formula; space group; system; experimental value; functional; work function φ [eV]
(100) PtPd surface; C2/m, No. 12; 13.7 Å film; -; PBE; 5.51
Al2Cu; C2/m; (100) surface, 6.7 Å film; -; r2SCAN; 4.27
ZrWN2; P-6m2; (11-20) surface, 3.6 Å film; -; PBEsol; 3.12
lutetium monosulfide; -; thin film exposing the (001) face, about 11 Å thick, with Zr for the outermost Lu; -; r2SCAN; 3.22
ruthenium metal; -; thin film exposing the (111) face, about 11 Å thick, with Cu for the outermost Ru; -; r2SCAN; 4.70
ordered W0.5Mo0.5Te2; -; bismuth-on-molybdenum substitution (Bi_{Mo}) in a sheet, 1 in 6; -; r²SCAN+rVV10; 4.76
(111) fcc titanium surface; -; 4.7 Å film; Ti (P63/mmc): work function 4.14 eV (mean of literature values, contact potential); PBEsol; 4.38
(11-20) Hf4CN3 surface; R-3m, No. 166; 8.0 Å film; -; PBEsol; 3.41